DFT results

PBEsol predicts that lanthanum magnesium silicide (LaMg2Si2) (space group I4/mmm) has an out-of-plane (c-axis) ρλ product of 8.556 10⁻¹⁶ Ω m². LDA gives ScY5Se3S3 (space group Cm) (remark: doubtful: it includes the strain energy of another functional's geometry) a formation energy per atom of -2.09 eV/atom. PBEsol gives Ba4Po3Te (space group Pm-3m) a longitudinal wave velocity of the polycrystalline aggregate of 2.884 km/s, a speed of sound (shear waves, polycrystal) of 1.629 km/s and a Debye temperature from elastic constants of 153.1 K. MS-B86bl predicts that the Zr-Co-Ni-Zn compound ZrCoNiZn (space group F-43m) has an atomic volume of 13.7 Å^3/atom.